{"compound": "PdMn", "space_group": "P63/mmc, no. 194", "method": "PBE", "remark": "not the ground state", "density of states within about 0.2 eV of the Fermi level [states/eV per atom]": 0.666, "mean Fermi velocity [10⁵ m/s]": 4.842, "spin polarisation near the Fermi level [%]": -47.96, "largest spin moment on one atom [μB]": 3.825, "Drude plasma energy (mean over directions) [eV]": 5.742, "Drude plasma energy (in the basal plane) [eV]": 5.589, "observed": "PdMn (P4/mmm): ordered moment = 4.4 μB (for Mn, neutron diffraction)"}
{"compound": "TiNiCoAl", "space_group": "P4mm", "method": "rSCAN", "density of states within about 0.2 eV of the Fermi level [states/eV per atom]": 0.448, "mean Fermi velocity [10⁵ m/s]": 4.165, "spin polarisation near the Fermi level [%]": 38.00, "largest spin moment on one atom [μB]": 1.234}
{"compound": "SbVSe4", "system": "free-standing 2D crystal", "method": "LDA", "density of states within about 0.2 eV of the Fermi level [states/eV per atom]": 0.487, "largest spin moment on one atom [μB]": 0.000}
{"compound": "W2Ta", "space_group": "Fmmm, no. 69", "system": "+2.4% uniaxial deformation along [001]", "method": "PBEsol", "density of states within about 0.2 eV of the Fermi level [states/eV per atom]": 0.443, "mean Fermi velocity [10⁵ m/s]": 7.801, "energy relative to the unstrained cell [meV/atom]": 8.322, "uniaxial stress, positive in tension [GPa]": 6.871}
{"compound": "PtNi3", "space_group": "C2/m", "system": "+1% uniaxial strain along [001]", "method": "PBEsol", "density of states within about 0.2 eV of the Fermi level [states/eV per atom]": 1.638, "spin polarisation near the Fermi level [%]": -72.08, "largest spin moment on one atom [μB]": 0.700}
{"compound": "RhRu", "space_group": "C2, no. 5", "system": "biaxially strained by -0.5% in the (010) plane", "method": "PBEsol", "density of states within about 0.2 eV of the Fermi level [states/eV per atom]": 0.928, "energy relative to the unstrained cell [meV/atom]": 1.510, "mean in-plane stress, positive in tension [GPa]": -3.333}
{"compound": "Au4C2Ge", "space_group": "R3m, no. 160", "method": "PBE", "density of states within about 0.2 eV of the Fermi level [states/eV per atom]": 0.445}
{"compound": "NbTi2MoN4", "space_group": "P4/mmm", "method": "AM05", "density of states within about 0.2 eV of the Fermi level [states/eV per atom]": 0.531}
{"compound": "ordered Hf1.5Ti1.5C2", "space_group": "P3m1, no. 156", "system": "at 8 GPa", "method": "TPSS", "density of states within about 0.2 eV of the Fermi level [states/eV per atom]": 0.408}
{"compound": "SnPdAg2", "space_group": "Pm, no. 6", "method": "WC", "density of states within about 0.2 eV of the Fermi level [states/eV per atom]": 0.370}
{"compound": "MgCu2-type Al2Sc", "method": "r2SCAN", "density of states within about 0.2 eV of the Fermi level [states/eV per atom]": 0.554}
{"compound": "Pb2CGe", "space_group": "P-4m2, no. 115", "method": "PBE", "density of states within about 0.2 eV of the Fermi level [states/eV per atom]": 0.325, "mean Fermi velocity [10⁵ m/s]": 4.381}
{"compound": "HfWTe4", "system": "free-standing 2D crystal, keeping the WMoTe4 lattice", "method": "PBE", "density of states within about 0.2 eV of the Fermi level [states/eV per atom]": 0.674}
{"compound": "Al2CuLi", "space_group": "Fm-3m, no. 225", "method": "r2SCAN", "density of states within about 0.2 eV of the Fermi level [states/eV per atom]": 0.202, "mean Fermi velocity [10⁵ m/s]": 9.108}
{"compound": "ZrTe2", "space_group": "P-3m1, no. 164", "system": "(0001) in-plane biaxial strain of +1.5%, no out-of-plane cell relaxation", "method": "r2SCAN", "density of states within about 0.2 eV of the Fermi level [states/eV per atom]": 0.244, "mean Fermi velocity [10⁵ m/s]": 4.624}
{"compound": "ZrSeTe", "system": "free-standing 2D crystal", "method": "PBE", "density of states within about 0.2 eV of the Fermi level [states/eV per atom]": 0.221}
{"compound": "Zr2MoRu3Si3", "space_group": "Amm2", "method": "PBE", "density of states within about 0.2 eV of the Fermi level [states/eV per atom]": 0.575}
{"compound": "TaBiPb2O6", "space_group": "P4/mmm, no. 123", "method": "AM05", "density of states within about 0.2 eV of the Fermi level [states/eV per atom]": 0.177}
{"compound": "SiC", "space_group": "P63/mmc, no. 194", "method": "r2SCAN", "density of states within about 0.2 eV of the Fermi level [states/eV per atom]": 0.088, "energy relative to the R3m structure [meV/atom]": 850.9}
{"compound": "GaNbS2Se2", "space_group": "P2/m", "system": "on the lattice of GaVS2Se2", "method": "PBE+D3(BJ)", "density of states within about 0.2 eV of the Fermi level [states/eV per atom]": 0.312}
{"compound": "MoP2", "space_group": "C2/m, no. 12", "system": "+2% strain along the [010] axis, no transverse cell relaxation", "method": "LDA", "density of states within about 0.2 eV of the Fermi level [states/eV per atom]": 0.253, "energy relative to the unstrained cell [meV/atom]": 5.641, "uniaxial stress, positive in tension [GPa]": 6.160}
{"compound": "NiRu", "space_group": "P-3m1, no. 164", "method": "r2SCAN", "density of states within about 0.2 eV of the Fermi level [states/eV per atom]": 1.306, "mean Fermi velocity [10⁵ m/s]": 2.969}
{"compound": "Zn2ZrGe", "space_group": "P4/mmm, no. 123", "method": "r2SCAN", "density of states within about 0.2 eV of the Fermi level [states/eV per atom]": 0.277, "mean Fermi velocity [10⁵ m/s]": 8.124}
{"compound": "FeCoNi", "space_group": "I4mm", "method": "LDA", "density of states within about 0.2 eV of the Fermi level [states/eV per atom]": 1.260, "mean Fermi velocity [10⁵ m/s]": 2.437, "spin polarisation near the Fermi level [%]": -64.97, "largest spin moment on one atom [μB]": 2.459}